Simulation summary

Hf0.5Zr0.5O2/SiO2 on a (001)-oriented silicon substrate, Hf atom (bonded to 7 O at 2.03 to 2.39 Å; 5.1 Å into the amorphous Hf0.5Zr0.5O2 from the SiO2/Hf0.5Zr0.5O2 interface nearest the channel's lower face) in a stack
functional: r2SCAN ΔSCF on HSE06 geometries
remark: atoms' shifts narrowly missed their lab check; one small model of the interface; a final state kept from drawing electrons into an empty level; the frozen core made Hf's shifts 21% too large in test molecules
ΔEB(Hf 4f) referenced to the average line position inside the a-Hf0.5Zr0.5O2 layer: 0.09 eV

baddeleyite-type hafnium oxide, B incorporated on the Hf sublattice, charge -1, atom: Hf with 7 O at 2.00 to 2.30 Å and 1 B at 2.55 Å, 2.6 Å from the defect
functional: r2SCAN ΔSCF
remark: such values missed their lab check, which had only other elements; the frozen core may make Hf's shifts 10 to 20% too large
Hf 4f BE shift vs. pristine crystal: 0.07 eV
initial-state component of the hafnium 4f XPS chemical shift, referenced to the defect-free host: 0.07 eV
final-state contribution to the Hf 4f core-level shift relative to the perfect crystal: 0.00 eV

orthorhombic Hf0.5Zr0.5O2(100)/amorphous SiO2 stack, Hf atom (bonded to 6 O at 1.93 to 2.31 Å; 2.0 Å from the defect's centre; 1.4 Å into the orthorhombic Hf0.5Zr0.5O2 from the interface) at an O vacancy (charge 0; 1.8 Å into the orthorhombic Hf0.5Zr0.5O2 from the interface) in a stack
functional: HSE06 ΔSCF
remark: atoms' shifts narrowly missed their lab check; one small model of the interface; the alloy is an ordered stand-in; the frozen core made Hf's shifts 21% too large in test molecules
core-level Hf 4f binding-energy shift (relative to the mean line inside the orthorhombic Hf0.5Zr0.5O2 without the defect): -0.69 eV

TiN(001)–amorphous HfO2–TiN(001) junction with O added at an areal density of 5.2 nm⁻², Hf atom (bonded to 6 O at 1.96 to 2.20 Å and 1 N at 2.57 Å; 2.1 Å from the defect's centre; 2.5 Å into the amorphous HfO2 from the electrode's outer plane) at an O vacancy (2.1 Å into the amorphous HfO2 from the electrode's outer plane) in a stack
functional: LAK ΔSCF on r2SCAN geometries
remark: atoms' shifts narrowly missed their lab check; one small model of the interface; the stack has a lower, rebuilt form; includes a wider rearrangement of the stack; atoms move off their sites; the frozen core made Hf's shifts 21% too large in test molecules
Hf 4f core-level shift (CLS) referenced to the same atom in the defect-free cell: -0.24 eV

monoclinic-phase (001) HfO2 on top of a-SiO2, Hf atom (bonded to 6 O at 1.91 to 2.19 Å; 1.7 Å into the monoclinic HfO2 from the interface) in a stack
functional: PBEsol ΔSCF on HSE06 geometries
remark: atoms' shifts narrowly missed their lab check; one small model of the interface; the frozen core made Hf's shifts 21% too large in test molecules
Hf 4f CLS vs. the average BE in the m-HfO2 interior: -0.31 eV
initial-state part of the Hf 4f shift (relative to the mean line inside the monoclinic HfO2): -0.49 eV
final-state (screening) part of the Hf 4f shift (relative to the mean line inside the monoclinic HfO2): 0.18 eV

HfO2 on Si(001), Hf atom (bonded to 8 O at 2.03 to 2.81 Å; 3.0 Å into the amorphous HfO2 from the interface) in a stack
functional: HSE06 ΔSCF
remark: atoms' shifts narrowly missed their lab check; one small model of the interface; the frozen core made Hf's shifts 21% too large in test molecules
ΔEB(Hf 4f) referenced to the average line position inside the a-HfO2 layer: 0.01 eV

orthorhombic HfO2(100)/amorphous Al2O3 stack, Hf atom (bonded to 7 O at 2.03 to 2.28 Å; 6.4 Å into the orthorhombic HfO2 from the interface) in a stack
functional: PBEsol ΔSCF on HSE06 geometries
remark: atoms' shifts narrowly missed their lab check; one small model of the interface; the frozen core made Hf's shifts 21% too large in test molecules
Hf 4f BE shift (vs. mean line inside orthorhombic HfO2): 0.04 eV
initial-state part of the Hf 4f shift (relative to the mean line inside the orthorhombic HfO2): 0.04 eV
final-state (screening) part of the Hf 4f shift (relative to the mean line inside the orthorhombic HfO2): 0.00 eV

HfZrO4 (space group Pc), C on O's site, polar orthorhombic phase, Hf and Zr in alternate (001) planes, charge +2, on the O site with 2 Hf at 2.12 to 2.24 Å and 2 Zr at 2.15 to 2.26 Å, atom: Hf with 6 O at 2.03 to 2.27 Å and 1 C at 2.18 Å, 2.2 Å from the defect
functional: HSE06 ΔSCF on r2SCAN geometries
remark: such values missed their lab check, which had only other elements; the frozen core may make Hf's shifts 10 to 20% too large
Hf 4f BE shift vs. pristine crystal: -0.53 eV

amorphous InGaZnO4 capped with amorphous HfO2, Hf atom (bonded to 7 O at 1.99 to 2.50 Å; 5.3 Å into the amorphous HfO2 from the interface) in a stack
functional: HSE06 ΔSCF
remark: atoms' shifts narrowly missed their lab check; one small model of the interface; the frozen core made Hf's shifts 21% too large in test molecules
ΔEB(Hf 4f) referenced to the average line position inside the a-HfO2 layer: -0.22 eV

orthorhombic Hf0.5Zr0.5O2(100)/amorphous Al2O3 stack, Hf atom (bonded to 7 O at 2.07 to 2.29 Å; 1.0 Å into the orthorhombic Hf0.5Zr0.5O2 from the interface) in a stack
functional: PBEsol ΔSCF on HSE06 geometries
remark: atoms' shifts narrowly missed their lab check; one small model of the interface; the alloy is an ordered stand-in; the frozen core made Hf's shifts 21% too large in test molecules
Hf 4f BE shift (vs. mean line inside orthorhombic Hf0.5Zr0.5O2): 0.20 eV
initial-state part of the Hf 4f shift (relative to the mean line inside the orthorhombic Hf0.5Zr0.5O2): 0.12 eV
final-state (screening) part of the Hf 4f shift (relative to the mean line inside the orthorhombic Hf0.5Zr0.5O2): 0.08 eV

HfO2/SiO2 on Si(110), Hf atom (bonded to 6 O at 1.94 to 2.20 Å; 2.8 Å from the defect's centre; 3.1 Å into the amorphous HfO2 from the SiO2/HfO2 interface nearest the channel's lower face) at interstitial H (charge +1; 1.0 Å into the amorphous HfO2 from the SiO2/HfO2 interface nearest the channel's lower face) in a stack
functional: HSE06 ΔSCF
remark: atoms' shifts narrowly missed their lab check; one small model of the interface; a final state kept from drawing electrons into an empty level; the frozen core made Hf's shifts 21% too large in test molecules
Hf 4f binding energy shift relative to the average inside the defect-free amorphous HfO2: 0.59 eV

HfO2/GaAs(110) stack, Hf atom (bonded to 7 O at 2.01 to 2.24 Å; 3.0 Å into the amorphous HfO2 from the interface) in a stack
functional: HSE06 ΔSCF
remark: atoms' shifts narrowly missed their lab check; one small model of the interface; the frozen core made Hf's shifts 21% too large in test molecules
ΔEB(Hf 4f) referenced to the average line position inside the a-HfO2 layer: -0.16 eV